Computed values

PET-OMAD-S (machine-learned potential) predicts that Zr substituting for Ta (site 3 of 3) in Ta3WO6 (space group R3) (1 in 12) has a substitution energy of -1.56 eV.

rVV10 predicts that Na incorporated on the Sn sublattice in CdI2-type SnSe2 (substituted fraction x = 1/9) has a substitution energy of 0.53 eV.

SevenNet-0 (machine-learned potential) gives N incorporated on the O sublattice (site 3 of 4) in orthorhombic MgZnO2 (space group Cmmm, No. 65) (substituted fraction x = 1/12) a substitution energy of 4.33 eV.

revTPSS predicts that Zn incorporated on the Ga sublattice in cubic CoGaSn (space group F-43m, No. 216) (substituted fraction x = 1/8) (remark: doubtful: it includes the strain energy of another functional's geometry) has a substitution energy of 0.45 eV.

PBEsol predicts that Zr incorporated on the Hf sublattice (site 2 of 2) in triclinic Hf3Ta4C7 (space group P-1, No. 2) (substituted fraction x = 1/6) has a substitution energy of 0.12 eV.

r²SCAN+D3(BJ) gives Al incorporated on the Mg sublattice (site 1 of 3) in monoclinic Mg3CdZn2S6 (space group Cm, No. 8) (substituted fraction x = 1/9) a substitution energy of 2.55 eV.

PBEsol gives B incorporated on the C sublattice (site 2 of 2) in hexagonal CsCaCO3F (space group P-62m, No. 189) (substituted fraction x = 1/6) a substitution energy of -0.07 eV.

PBEsol gives Au incorporated on the Pt sublattice in fluorite-type PtSn2 (substituted fraction x = 1/8) a substitution energy of 1.10 eV.

PBEsol predicts that Ag incorporated on the Mg sublattice (12-fold site) in anticotunnite Mg2Si (substituted fraction x = 1/16) has a substitution energy of 0.13 eV.

rVV10 gives P substituting for Se (site 4 of 4) in W3ReSe8 (space group Imm2) (1 in 16) a substitution energy of -0.09 eV.

r²SCAN gives N incorporated on the S sublattice (next to 2 Mo and 1 W) in a sheet of WMoS2Se2 (substituted fraction x = 1/12) a substitution energy of 1.93 eV.

r²SCAN gives Cl incorporated on the O sublattice (site 1 of 3) in orthorhombic CdGa2O4 (space group Ama2, No. 40) (substituted fraction x = 1/24) a substitution energy of 2.11 eV.

r²SCAN+rVV10 predicts that Si substituting for As in Ni5GaAs (space group P4/mmm) (1 in 4) has a substitution energy of -0.27 eV.

MACE-MPA-0+D3(BJ) (machine-learned potential) predicts that Si substituting for As (site 2 of 2) in monoclinic As2Se3 (space group P21/c) (1 in 16) has a substitution energy of -0.11 eV.

vdW-DF2 predicts that Sb incorporated on the Se sublattice (site 1 of 4) in hexagonal In3GaSe4 (space group P-6m2, No. 187) (substituted fraction x = 1/24) (remark: doubtful: it includes the strain energy of another functional's geometry) has a substitution energy of 1.23 eV.

rMS-RPBEl gives Pt incorporated on the Si sublattice in hexagonal Y5Si3 (space group P6_3/mcm, No. 193) (substituted fraction x = 1/12) (remark: doubtful: it includes the strain energy of another functional's geometry) a substitution energy of -0.19 eV.

PBEsol gives Cd incorporated on the Ca sublattice in rhombohedral CaHfN2 (space group R-3m, No. 166) (substituted fraction x = 1/16) a substitution energy of 3.21 eV.

PBEsol gives In incorporated on the Ga sublattice in Heusler MnRu2Ga (substituted fraction x = 1/8) (remark: not the ground state) a substitution energy of 1.52 eV.

BEEF-vdW predicts that Hg incorporated on the Ga sublattice in tetragonal Y2CuGa (space group P4/mmm, No. 123) (substituted fraction x = 1/8) (remark: doubtful: it includes the strain energy of another functional's geometry) has a substitution energy of 0.65 eV.

optB86b-vdW predicts that Pb incorporated on the Si sublattice in FeSi-type TcSi (substituted fraction x = 1/16) (remark: doubtful: it includes the strain energy of another functional's geometry) has a substitution energy of 3.43 eV.

HSE06 predicts that Ca incorporated on the Mg sublattice in rhombohedral MgHgO2 (space group R-3m, No. 166) (substituted fraction x = 1/13) has a substitution energy of -0.62 eV.

r²SCAN+rVV10 gives Mn incorporated on the Zr sublattice in monoclinic ZrO2 (substituted fraction x = 1/8) a substitution energy of 6.23 eV.

PBEsol predicts that P incorporated on the Se sublattice (6-fold site) in monoclinic Rb2BaSn2Se4 (space group C2/m, No. 12) (substituted fraction x = 1/12) has a substitution energy of 1.76 eV.

WC gives Zn incorporated on the Cu sublattice in monoclinic Cu2B2SSe3 (space group C2, No. 5) (substituted fraction x = 1/8) (remark: doubtful: it includes the strain energy of another functional's geometry) a substitution energy of 1.29 eV.